Computed values

[r2SCAN ΔSCF on r2SCAN+rVV10 geometries] clean Ru(0001) surface, surface Ru atom (bonded to 9 Ru, and to Cl and Si of the adsorbate; level with the adsorbate-free surface's top heavy atom) beside reacted SiHCl3 (split into Cl2Si (on Ru), H (on Ru) and Cl (on Ru)), 0.99 nm⁻² coverage (remark: its lab check passed, but had no case like this; other products may be lower): Ru 3d5/2 core-electron binding energy (CEBE) from E_F on a scale anchored to one measured line = 279.77 eV, XPS chemical shift of Ru 3d5/2 from the substrate component = -0.23 eV, Ru 3d5/2 CLS in the initial-state approximation, relative to the substrate peak = -0.18 eV, core-hole screening contribution to the Ru 3d5/2 BE shift relative to the substrate signal = -0.05 eV
[RPBE ΔSCF on r2SCAN+rVV10 geometries] bare RuAl (110) substrate, surface Ru atom (bonded to 6 Al and 4 Ru, and to F of the adsorbate; level with the adsorbate-free surface's top heavy atom) beside intact adsorbed WF6, 1.00 nm⁻² coverage (remark: its lab check passed, but had no case like this; partly dissociated, with a bond stretched by over 18%; its calibration, in a metal, may not carry over; at best metastable, as a reacted form is lower): Ru 3d5/2 core-electron binding energy (CEBE) from E_F on a scale anchored to one measured line = 278.67 eV